Within PBEsol, titanium tungsten oxide (TiWO5) (space group I4mm, No. 107) (remark: doubtful) is found to have a mean electron effective mass of 0.37 electron masses.
Na3SbO3 (space group I-43m) (at 3 GPa) was studied in PBE, where its theoretical smallest direct gap equals 3.142 eV.
YFeO3 (space group Pm-3m) (on the lattice of YAlO3) was studied in r²SCAN, where its net magnetic moment equals 0.58 μB per atom.
Fe2CoNi intermetallic (space group P3m1, No. 156) was studied in PBE, where its Drude plasma energy (along c) equals 4.882 eV, its resistivity times mean free path, ρλ (mean over directions) equals 8.302 10⁻¹⁶ Ω m², its resistivity times mean free path, ρλ (in the basal plane) equals 7.653 10⁻¹⁶ Ω m² and its resistivity times mean free path, ρλ (along c) equals 9.996 10⁻¹⁶ Ω m².
Zr2TiSnS8 (space group P2/m) (+0.75% uniaxial strain along [100]) was studied in PBE+D3(BJ), where its longest distance from Ti to its first shell of neighbours equals 2.478 Å and its mean transverse strain equals -0.163 %.
vanadium oxide (VO2) (space group Pmc21, No. 26) (+1.5% biaxial strain in the (001) plane) was studied in revTPSS (remark: not the ground state), where its largest spin moment on one atom equals 0.931 μB, its energy relative to the unstrained cell equals 4.456 meV/atom and its mean in-plane stress, positive in tension equals 4.976 GPa.
Within PBE0+D3(BJ), magnesium cadmium oxide (Mg3Cd2O5) (space group Immm, No. 71) (remark: doubtful: the step to a band edge, which was taken from another method's bands, may not hold here) is found to have a theoretical band gap of 3.61 eV.
Within PET-OMat-S (machine-learned potential), MgGeN2 (space group R3m, No. 160) (+0.75% biaxial strain in the (0001) plane) is found to have an energy relative to the unstrained cell of 1.236 meV/atom and a mean in-plane stress, positive in tension of 2.178 GPa.
nickel oxide (NiO) (space group R-3m, No. 166) was studied in BLYP, where its net magnetic moment equals 0.00 μB per atom.
ScInAlN3 (space group I4mm) (-1% uniaxial strain along [110]) was studied in PET-OMAD-S (machine-learned potential), where its volume equals 10.8 Å³ per atom.
TiMg2GeO6 (space group R3, No. 146) (+1.6% biaxial strain in the (0001) plane) was studied in PBE (remark: doubtful), where its hole mass (harmonic mean over directions) equals 1.242 m_e.
Within MACE-MPA-0 (machine-learned potential), L12 MnNi3 (-0.5% biaxial strain in the (111) plane) is found to have an energy relative to the unstrained cell of 0.730 meV/atom and a mean in-plane stress, positive in tension of -2.065 GPa.
Within LDA, Pb4SSe2Te (space group Pm) is found to have a hole mass (harmonic mean over directions) of 0.229 m_e.
TaTiGe2Si2 (space group C2, No. 5) was studied in SevenNet-l3i5 (machine-learned potential), where its volume equals 15.4 Å³ per atom.
Within PBEsol, W3MnCo4P4 (space group Pm) is found to have a density of states within about 0.4 eV of the Fermi level of 0.723 states/eV per atom, a spin polarisation near the Fermi level of -0.38 % and a largest spin moment on one atom of 2.518 μB.
SnHf2GeO8 (space group Cm, No. 8) was studied in r²SCAN, where its mean electron effective mass equals 0.47 electron masses.